crystal  symmetry  system  method  result
L10 NiPt  P4/mmm  tungsten substitutional on nickel (WNi), substituted fraction x = 1/16  r2SCAN  density of states within about 0.4 eV of the Fermi energy 1.005 states/eV per atom; spin polarisation near the Fermi level -58.75 %; total spin magnetic moment of the cell 17.87 μB; maximum local spin moment 1.019 μB
Cu3Au-type Ni<sub>3</sub>In  -  gold substitutional on nickel (AuNi), substituted fraction x = 1/24  LDA  density of states within about 0.4 eV of the Fermi energy 1.316 states/eV per atom
TaNbC  P3m1  V substituting for Nb, 11.1% V  r2SCAN  density of states within about 0.4 eV of the Fermi energy 0.309 states/eV per atom
La<sub>2</sub>Zn<sub>2</sub>In  P4/mbm  neutral lanthanum-on-indium antisite (LaIn), supercell of 30 atoms  HSE06  density of states within about 0.4 eV of the Fermi energy 0.668 states/eV per atom
Sc<sub>2</sub>CuGa<sub>2</sub>  P4/mbm  neutral gallium-on-copper antisite (GaCu), supercell of 30 atoms  PBEsol  density of states within about 0.4 eV of the Fermi energy 0.583 states/eV per atom
HfCu<sub>4</sub>Zn<sub>4</sub>  I4/mmm  -  HSE06  density of states within about 0.4 eV of the Fermi energy 0.268 states/eV per atom
Ti<sub>5</sub>Ru<sub>4</sub>Zn  P4/mmm  neutral vacancy on the ruthenium sublattice (VRu) (site 2 of 2), supercell of 40 atoms  r2SCAN  density of states within about 0.4 eV of the Fermi energy 0.446 states/eV per atom
Ti2NbTaCo4Si4  Pmm2  -  r2SCAN  density of states within about 0.4 eV of the Fermi energy 0.795 states/eV per atom
LaMnIn<sub>5</sub>  P4/mmm  neutral lanthanum-on-manganese antisite (LaMn), supercell of 28 atoms  r2SCAN  density of states within about 0.4 eV of the Fermi energy 0.507 states/eV per atom; spin polarisation near the Fermi level -3.11 %; total spin magnetic moment of the cell 10.69 μB; maximum local spin moment 3.919 μB
MgYPt<sub>6</sub>  P4/mmm  neutral platinum-on-yttrium antisite (PtY), supercell of 32 atoms  r2SCAN  density of states within about 0.4 eV of the Fermi energy 0.780 states/eV per atom
Co<sub>6</sub>HfZr<sub>2</sub>Si<sub>6</sub>  I4/mmm  -  vdW-DF-cx  density of states within about 0.4 eV of the Fermi energy 0.581 states/eV per atom
ScZrSi  P4/nmm  -  r2SCAN  density of states within about 0.4 eV of the Fermi energy 0.691 states/eV per atom
Ge<sub>10</sub>Si<sub>5</sub>C  P1  -  LDA  density of states within about 0.4 eV of the Fermi energy 0.066 states/eV per atom
HfVMn4  F-43m  Y substituting for Hf, 1 in 4  PBEsol  density of states within about 0.4 eV of the Fermi energy 1.416 states/eV per atom; spin polarisation near the Fermi level 9.72 %; total spin magnetic moment of the cell 8.706 μB; maximum local spin moment 0.630 μB
Hf<sub>2</sub>TiRu<sub>6</sub>Fe<sub>3</sub>C<sub>3</sub>  C2/m  -  PBEsol  density of states within about 0.4 eV of the Fermi energy 0.498 states/eV per atom; mixing energy relative to HfRu<sub>2</sub>FeC and TiRu<sub>2</sub>FeC in the P4/mmm structure 2.795 meV atom⁻¹
Ti<sub>4</sub>CrN<sub>5</sub>  R-3m  -  r2SCAN  density of states within about 0.4 eV of the Fermi energy 0.371 states/eV per atom; spin polarisation near the Fermi level -7.97 %; maximum local spin moment 2.479 μB